{"compound": "InAlPSb", "space_group": "P2_1/m", "method": "PET-OMat-S (machine-learned potential)", "V/N [Å3/atom]": 23.5}